First-principles data

crystal; space group; case; method; result
C15 Co₂Ti; Fd3̄m, cubic; Sc incorporated on the Ti sublattice, 25% Sc doping; PBEsol; "unit cell dimension a 6.611 Å; doped-site bond distance d_avg, averaged over the 16 nearest neighbours 2.793 Å; ΔV/V (per-atom volumes) 2.188 %"
Au₂GeK₂Se₄; -; (010) film, film thickness ~10 Å, plane indexed on the ordered lattice, Te replacing the outermost Se atoms; PW91; ionization potential (IP) 4.98 eV